- Pb2SnTiO6 [P4mm]: DFT-PBEsol bulk modulus 122 GPa
- CH3N3O2Se [P-1]: rVV10 bulk modulus 16 GPa